hexagonal BN (P-6m2), 2D sheet, 4-layer stack by non-SCC DFTB+LJ (tight binding) -> me* 0.54 m_0